Simulation summary

When C7HfSi6 (R3m) is calculated with GFN1-xTB (tight binding) (remark: doubtful), the harmonic mean of the directional hole effective masses is 3.375 m₀. We ran r2SCAN+D3(BJ)-ATM on HfTi3O8 (C222) (remark: doubtful) and found that its harmonic mean of the directional hole effective masses is 2.394 m₀. We ran GGA-PBE on AlO6ScY2 (R3) and found that its harmonic mean of the directional hole effective masses is 1.984 m₀. When MgZnTi2O6 (Cm) is calculated with GGA-PBEsol (remark: doubtful), the harmonic mean of the directional hole effective masses is 1.354 m₀. When a sheet of MoS2 is calculated with GGA-PBE (remark: doubtful), the harmonic mean of the directional hole effective masses is 3.138 m₀. When Li7NbO6 (R3) (biaxially strained by +1% in the (0001) plane) is calculated with GGA-PBE, the harmonic mean of the directional hole effective masses is 1.201 m₀. We ran WC on β-Ge3N4 (P63/m) and found that its harmonic mean of the directional hole effective masses is 5.896 m₀. We ran r²SCAN on a 2D sheet of PbCl2 (lead(II) chloride) (in the unit cell of PbBr2) and found that its harmonic mean of the directional hole effective masses is 1.621 m₀. We ran GGA-PBEsol on Ga2Al3Sb5 (Imm2) (-2.25% biaxial strain in the (100) plane, other dimensions held) and found that its harmonic mean of the directional hole effective masses is 0.149 m₀, its energy relative to the unstrained structure is 12.60 meV per atom and its average of the two in-plane principal stresses (tension taken as positive) is -3.182 GPa. When BiHf2LiO6 (Fm-3m) is calculated with r²SCAN (remark: doubtful), the harmonic mean of the directional hole effective masses is 1.677 m₀. When Mg5O6Zn (C2/m) (biaxially strained by +1% in the (001) plane) is calculated with GGA-PBE (remark: doubtful), the harmonic mean of the directional hole effective masses is 1.624 m₀. When α-quartz silica (uniaxial [0001] strain of +1%) is calculated with GGA-PBEsol (remark: doubtful), the harmonic mean of the directional hole effective masses is 3.680 m₀.